Simulation summary

YbYAl6B8O24 [R32] | r2SCAN | volume: 9.0 Å³ per atom
Ti4Ir7Sn6 [Im-3m] | r2SCAN | mean Bader basin volume (Ti): 11.3 Å³ | mean Bader basin volume (Ir): 21.3 Å³ | mean Bader basin volume (Sn): 17.5 Å³
GaZn2Sr4 [R-3m] | r2SCAN | bulk modulus: 22 GPa
Cr2ZrO7 [Pnnm] | HSE06 | calculated least direct gap: 0.51 eV
C4H10O3S [P21/c] | r2SCAN+rVV10 | hole mass (along b): 4.2 m_e | hole mass (at 16° from a): 19 m_e
Al4Cu4La3 [I-43m] | r2SCAN | shear modulus: 30.2 GPa | Young's modulus: 80.1 GPa | Poisson ratio: 0.32 | density: 5.68 g/cm³ | hydrostatic bulk modulus: 76.1 GPa | universal anisotropy index: 0.72
MnFe [Pmmn] | r2SCAN | mean Bader charge (Mn): 0.14 e | mean Bader charge (Fe): -0.14 e
AgZnGa3 [Cmcm] | r2SCAN | electrons per atom (filled shells, Ga 4p): 2.3 | band centre from the Fermi level (filled shells, Ga 4p): -3.96 eV